[MoO(HPO$_{4}$)(H$_{2}$O)$_{4}$](aq), distorted octahedral, singlet, ligand bound by 1 phosphoryl O, protonated at phosphoryl O; ligand, in any protonation state: phosphate / B3LYP-D4/C-PCM with no outer waters / bond length Mo–O(phosphoryl) 2.061 angstrom / Mo–O(oxido) bond length 1.680 angstrom / shortest Mo–OH2 bond length 2.114 angstrom / longest Mo–water bond distance 2.384 angstrom